DFT results

LiTaO3 [R-3c]
functional: PBEsol
bulk modulus: 158 GPa
measured: LiTaO3 (trigonal, R3c): bulk modulus = 126.36 GPa (298 K, Hill average of measured adiabatic single-crystal elastic constants)

BaSr2Ge3O9 [P4/mmm, No. 123]
functional: rigid-ion Morse (force field)
bulk modulus: 196 GPa

YPb3 [Pm-3m, No. 221]
functional: r²SCAN
bulk modulus: 55 GPa

ordered K0.5Li0.5TaO3 [Cmmm, No. 65]
functional: MACE-MPA-0+D3(BJ) (machine-learned potential)
bulk modulus: 136 GPa

PbSi5C6 [P31m, No. 157]
functional: GFN1-xTB (tight binding)
bulk modulus: 186 GPa

ZrMoN2 [P-6m2, No. 187]
functional: PET-MAD-S 1.6 (machine-learned potential)
bulk modulus: 225 GPa

zincblende indium antimonide
functional: PET-OMat-S (machine-learned potential)
bulk modulus: 38 GPa
measured: bulk modulus = 47.4 GPa (zincblende)

1T-hafnium disulfide
functional: optB88-vdW
bulk modulus: 40 GPa
measured: bulk modulus = 31.9 GPa

Ga5AlN6 [Cm, No. 8]
functional: SevenNet-l3i5 (machine-learned potential)
bulk modulus: 176 GPa

c-silicon
functional: rVV10
bulk modulus: 87 GPa
measured: bulk modulus = 97.8 GPa (single crystal, 293 K, from single-crystal elastic constants)

cadmium fluoride (CdF2) [P42/mnm, No. 136]
functional: PBEsol
remark: doubtful
bulk modulus: 87 GPa
measured: CdF2 (fluorite, Fm-3m): bulk modulus = 105.4 GPa (295 K, adiabatic, ultrasonic pulse)

CdZn2S3 [P3m1, No. 156]
functional: SevenNet-l3i5 (machine-learned potential)
bulk modulus: 63 GPa

zinc selenide (ZnSe) [P63/mmc, No. 194]
functional: PBE+D3(BJ)
bulk modulus: 81 GPa
measured: ZnSe (cubic, F-43m): bulk modulus = 59.5 GPa (single crystal, 298 K, from single-crystal elastic constants at constant E)

FePtMn6 [Cmcm, No. 63]
functional: PET-OMat-S (machine-learned potential)
bulk modulus: 122 GPa

Ni2Cu3Al3 [P-6m2, No. 187]
functional: EAM (force field)
bulk modulus: 104 GPa

ZrOS [P213]
functional: MACE-MPA-0 (machine-learned potential)
bulk modulus: 140 GPa

YSc2N3 [Cmcm, No. 63]
functional: r²SCAN
bulk modulus: 157 GPa

K2S3 [Pnma]
functional: LDA
bulk modulus: 25 GPa

Ti3Ag [Pm-3m]
functional: r²SCAN
bulk modulus: 121 GPa

NaInS2 [Pna21, No. 33]
functional: SevenNet-l3i5 (machine-learned potential)
bulk modulus: 31 GPa

Ti3HfCAs3 [R3m, No. 160]
functional: PET-MAD-S 1.6 (machine-learned potential)
bulk modulus: 145 GPa

TaTi2C2Si [P3m1, No. 156]
functional: MACE-MPA-0 (machine-learned potential)
bulk modulus: 212 GPa

Sc2O2Se [I4/mmm]
functional: SevenNet-0 (machine-learned potential)
bulk modulus: 94 GPa

Fe2PtNi [Pmm2, No. 25]
functional: PET-OMat-S (machine-learned potential)
bulk modulus: 159 GPa

CoPtPdNi [Pm, No. 6]
functional: EAM (force field)
bulk modulus: 208 GPa

face-centered cubic cobalt
functional: LDA
bulk modulus: 262 GPa
measured: bulk modulus = 187 GPa (fcc)

ScCo3C [Pm-3m, No. 221]
functional: MACE-MPA-0 (machine-learned potential)
bulk modulus: 174 GPa

Co4NbZrSi4 [C2/m]
functional: MACE-MPA-0 (machine-learned potential)
bulk modulus: 213 GPa

Y3GaAl2N6 [P3m1]
functional: PET-OMat-S (machine-learned potential)
bulk modulus: 126 GPa

ordered LuIn0.5Ga0.5O3 [R3, No. 146]
functional: SevenNet-l3i5 (machine-learned potential)
bulk modulus: 160 GPa

Hf3WC4 [Pm-3m, No. 221]
functional: MACE-MPA-0 (machine-learned potential)
bulk modulus: 315 GPa

LiNbSe3 [P4mm, No. 99]
functional: MACE-MPA-0 (machine-learned potential)
bulk modulus: 15 GPa